Computed values

Ga5As3Sb2 (R3m)
functional: r2SCAN+D3(BJ)+SOC
mean atomic volume: 24.8 Å³/atom

In2S3 (C2/c)
functional: DFT-r2SCAN
d_min(In–any atom): 2.514 angstrom

Al2B3N4Sb (Imm2)
functional: DFT-r2SCAN
ρ: 4.084 g/cm³
average nearest-neighbour interatomic distance: 1.760 angstrom
length of lattice vector a: 2.808 angstrom
length of lattice vector b: 2.858 angstrom
cell length c: 26.77 angstrom
⟨d⟩ from the Sb site to its 4 NNs: 2.587 angstrom

Ni6GeSi2 (P-6)
functional: DFT-PBEsol
incompressibility: 207 GPa

Ca2Au2SeTeF2 (P4mm)
functional: DFT-HSE06
calculated energy gap: 1.02 eV

Sr2CdO3 (Immm)
functional: DFT-PBEsol
Debye temperature derived from elastic moduli: 364.7 K

AuCuInGaTeSe3 (P1)
functional: DFT-PBEsol
ρ: 6.625 g/cm³
average nearest-neighbour interatomic distance: 2.466 angstrom
length of lattice vector a: 5.902 angstrom
length of lattice vector b: 5.912 angstrom
cell length c: 7.129 angstrom
mean nearest-neighbour (NN) distance of tellurium for a coordination number of 4: 2.653 angstrom

CdCN2 (R-3m)
functional: DFT-PBEsol
Voigt–Reuss–Hill shear modulus: 24.29 GPa
E_VRH: 67.32 GPa
ω_max(Γ) of the simulation cell: 2042 cm^-1
Poisson's ratio (Voigt–Reuss–Hill average): 0.386
longitudinal wave speed c_L in a polycrystal: 5.202 km/s
shear sound speed (polycrystalline): 2.243 km/s

Sr2Mg2Au2Si3Ge (C2)
functional: HSE12+SOC
calculated energy gap: 0.00 eV

BaAu2Te2 (I4/mmm)
functional: DFT-r2SCAN
formation energy from the elements: -0.70 eV/atom

Hf3Se4Te2 (P-3m1)
functional: rev-vdW-DF2
mean density of states in a window of roughly ±0.2 eV centred on E_F: 0.188 states/eV per atom

Mg3CdHg2Se6 (C2/m)
functional: DFT-HSE06
calculated E_g (direct): 2.198 eV

Ag2CdGeS2Se2 (Fmm2)
functional: revTPSS
calculated energy gap: 0.30 eV

Ba2ZrSnO6 (Fm-3m)
functional: HSE06+BSE
refractive index n at 589 nm with electron-hole interaction: 2.158

MgIn2Se2S2 (P1)
functional: DFT-r2SCAN
formation energy from the elements: -0.98 eV/atom

ZnHgTi2O6 (R3), +1.2% uniaxial strain parallel to [0001]
functional: DFT (LDA)
mean atomic volume: 10.9 Å³/atom